First-principles data

formula	symmetry	case	method	remark	result
ZrHf5C2N4	P-3m1	neutral missing Hf atom (VHf) (site 2 of 3), 36-atom cell	DFT-r2SCAN	-	average outward displacement of the defect's nearest neighbors 0.079 Å; maximum displacement of a host atom from its unrelaxed position 0.080 Å
Hf4SnC2Bi	P-6m2	neutral antisite Bi on the Sn sublattice (BiSn), 32-atom cell	DFT-r2SCAN	-	average outward displacement of the defect's nearest neighbors 0.013 Å; maximum displacement of a host atom from its unrelaxed position 0.027 Å
Mo3V13	Amm2	neutral missing vanadium atom (Va_V) (site 3 of 7), 32-atom cell	DFT-r2SCAN	-	average outward displacement of the defect's nearest neighbors -0.032 Å; maximum displacement of a host atom from its unrelaxed position 0.139 Å
In2CdSe4	I-42m	neutral missing In atom (VIn) (site 2 of 2), 28-atom cell	DFT-r2SCAN	-	average outward displacement of the defect's nearest neighbors -0.280 Å; maximum displacement of a host atom from its unrelaxed position 1.464 Å
VTi10Sb5	C2	neutral antisite vanadium on the Sb sublattice (next to 10 Ti), 32-atom cell	DFT-r2SCAN	-	average outward displacement of the defect's nearest neighbors -0.119 Å; maximum displacement of a host atom from its unrelaxed position 0.323 Å
Hg7SeTe6	Cm	neutral antisite Hg on the Te sublattice (HgTe) (site 4 of 6), 42-atom cell	DFT-r2SCAN	-	average outward displacement of the defect's nearest neighbors 0.038 Å; maximum displacement of a host atom from its unrelaxed position 0.359 Å
VWTa2S8	P3m1	neutral missing Ta atom (Va_Ta) (site 2 of 2), 36-atom cell	rVV10	-	average outward displacement of the defect's nearest neighbors -0.022 Å; maximum displacement of a host atom from its unrelaxed position 0.049 Å
Ga4Ag8Sr	C2/m	neutral missing Ag atom (VAg) (14-fold site), 26-atom cell	DFT-r2SCAN	-	average outward displacement of the defect's nearest neighbors -0.021 Å; maximum displacement of a host atom from its unrelaxed position 0.080 Å
AlGa5PSb5	P1	neutral antisite P on the Ga sublattice (PGa) (site 3 of 5), 24-atom cell	DFT-r2SCAN	-	average outward displacement of the defect's nearest neighbors 0.029 Å; maximum displacement of a host atom from its unrelaxed position 0.228 Å
W3MoS3Te5	P1	neutral Te vacancy (site 1 of 5), 24-atom cell	r2SCAN+rVV10	-	average outward displacement of the defect's nearest neighbors -0.075 Å; maximum displacement of a host atom from its unrelaxed position 0.124 Å
CuYSrS3	Cmcm	neutral missing Y atom (VY), 36-atom cell	DFT-r2SCAN	-	average outward displacement of the defect's nearest neighbors 0.072 Å; maximum displacement of a host atom from its unrelaxed position 0.235 Å
Ga9La3Mg2	C2/m	neutral missing Ga atom (VGa) (12-fold site), 28-atom cell	DFT-r2SCAN	-	average outward displacement of the defect's nearest neighbors 0.003 Å; maximum displacement of a host atom from its unrelaxed position 0.059 Å
Pd8PtAs2	P-1	neutral missing Pd atom (VPd) (next to 2 As), 33-atom cell	DFT-r2SCAN	doubtful: the result may have an error that comes from the set-up or the analysis	average outward displacement of the defect's nearest neighbors -0.080 Å
Ba8Sb5Te	I-4	neutral antisite Te on the Sb sublattice (TeSb) (site 1 of 2), 28-atom cell	DFT-r2SCAN	-	average outward displacement of the defect's nearest neighbors 0.041 Å; maximum displacement of a host atom from its unrelaxed position 0.059 Å
La5Ir2Sb	Fmmm	neutral Sb vacancy, 32-atom cell	DFT-r2SCAN	-	average outward displacement of the defect's nearest neighbors 0.037 Å; maximum displacement of a host atom from its unrelaxed position 0.092 Å
CsRbCd2P2	P-3m1	neutral Cs-on-Rb antisite, 24-atom cell	DFT-r2SCAN	-	average outward displacement of the defect's nearest neighbors 0.034 Å; maximum displacement of a host atom from its unrelaxed position 0.051 Å
Al2CuPt	Fm-3m	neutral antisite Pt on the Al sublattice (PtAl), 32-atom cell	DFT-r2SCAN	-	average outward displacement of the defect's nearest neighbors 0.114 Å; maximum displacement of a host atom from its unrelaxed position 0.166 Å
Ga4NP3	Cm	neutral P vacancy (site 4 of 6), 32-atom cell	DFT-r2SCAN	-	average outward displacement of the defect's nearest neighbors -0.172 Å; maximum displacement of a host atom from its unrelaxed position 0.538 Å
ZnMn3La2Ge4	P-4m2	neutral missing La atom (VLa), 30-atom cell	DFT-PBEsol	-	average outward displacement of the defect's nearest neighbors -0.016 Å; maximum displacement of a host atom from its unrelaxed position 0.045 Å
PtNi	P2/m	neutral antisite Pt on the Ni sublattice (PtNi) (next to 6 Ni and 6 Pt), 36-atom cell	DFT-PBEsol	-	average outward displacement of the defect's nearest neighbors 0.039 Å; maximum displacement of a host atom from its unrelaxed position 0.057 Å
GaV5Ge2	C2/c	neutral antisite Ge on the vanadium sublattice (Ge_V) (6-fold site), 32-atom cell	DFT-r2SCAN	-	average outward displacement of the defect's nearest neighbors 0.083 Å; maximum displacement of a host atom from its unrelaxed position 0.136 Å
HgCa2Br6	C2/m	neutral antisite Hg on the Ca sublattice (HgCa), 27-atom cell	r2SCAN+D3(BJ)	-	average outward displacement of the defect's nearest neighbors -0.043 Å; maximum displacement of a host atom from its unrelaxed position 0.083 Å
Fe3Mo4	Cmmm	neutral missing Mo atom (VMo) (14-fold site), 42-atom cell	DFT-PBEsol	doubtful	average outward displacement of the defect's nearest neighbors -0.041 Å; maximum displacement of a host atom from its unrelaxed position 0.266 Å
Hf2Se3	R-3	neutral missing Hf atom (VHf) (site 1 of 3), 30-atom cell	DFT-r2SCAN	-	average outward displacement of the defect's nearest neighbors 0.009 Å; maximum displacement of a host atom from its unrelaxed position 0.090 Å